We ran r2SCAN+rVV10 on the reaction Hf(NMe2)4 → HfC8H24N4(H)* (in which the surface's O-H bond parts, with what it took from the surface in brackets; Hf(NMe2)4 = tetrakis(dimethylamido)hafnium) at a full inhibitor layer of 1,2-ethanedithiol (bound by ethanedithiol + OH* → C2H5S2* + H2O; 3.3 per nm²) on amorphous HfO2 with 6.7 OH per nm² (1.19 nm² cell) (remark: one patch of a glass that a learned potential made) and found that its Bader charge of the reacting O atom at the transition state is -1.34 e, its Bader charge of the reacting H atom at the transition state is 0.56 e and its Bader charge of the reacting N atom at the transition state is -1.23 e.